AM05 gives MoSiC2 (P-4m2) a density of states within about 0.2 eV of the Fermi level of 0.664 states/eV per atom and a mean Fermi velocity of 3.973 10⁵ m/s.
vdW-DF2 predicts that HfRu₆Sn (P4/mmm) has a density of states within about 0.2 eV of the Fermi level of 1.356 states/eV per atom.
LDA predicts that AuBaMgSi₂ (I4̄m2) has a density of states within about 0.2 eV of the Fermi level of 0.288 states/eV per atom.
r2SCAN predicts that Sc3Zn (Pm-3m) has a density of states within about 0.2 eV of the Fermi level of 1.439 states/eV per atom, a mean Fermi velocity of 1.878 10⁵ m/s, a shear modulus (Hill average) of 36.84 GPa, a Young's modulus (Hill average) of 92.24 GPa, an elastic constant C11 of 98.75 GPa and an elastic constant C12 of 43.63 GPa.
revTPSS gives GePd₂Si (Pmc2₁) (using the Ni₂GeSi cell parameters) a density of states within about 0.2 eV of the Fermi level of 0.226 states/eV per atom.
HSE06 gives B₃InN₃P (Amm2) (at a pressure of 2 GPa) a density of states within about 0.2 eV of the Fermi level of 0.224 states/eV per atom.
HSE06 gives AlBiGaN (P3m1) (using the GaAlNSb cell parameters) a density of states within about 0.2 eV of the Fermi level of 0.266 states/eV per atom and a mean Fermi velocity of 6.651 10⁵ m/s.
r2SCAN predicts that Pt3Ir2Co5 (P3m1) (+2.25% biaxial strain in the (0001) plane, other dimensions held) has a density of states within about 0.2 eV of the Fermi level of 0.966 states/eV per atom, a spin polarisation near the Fermi level of -37.60 %, a largest spin moment on one atom of 2.093 μB and a mean in-plane stress, positive in tension of 11.76 GPa.
PBEsol+SOC gives Dy₂O₃ (P3̄m1) a density of states within about 0.2 eV of the Fermi level of 2.489 states/eV per atom, a largest spin moment on one atom of 4.742 μB and a largest orbital moment on one atom, in size of 2.681 μB.
vdW-DF3-opt1 predicts that B₄CoFe₂La₂Pt (C222) (-1.5% uniaxial strain parallel to [001]) has a density of states within about 0.2 eV of the Fermi level of 0.507 states/eV per atom.
PBEsol gives AsSc₄SnTe₂ (P2/m) a density of states within about 0.2 eV of the Fermi level of 0.381 states/eV per atom.
WC predicts that Nb₃TaTi₄ (P4/mmm) (using the Nb₃TaMo₄ cell parameters) has a density of states within about 0.2 eV of the Fermi level of 1.878 states/eV per atom.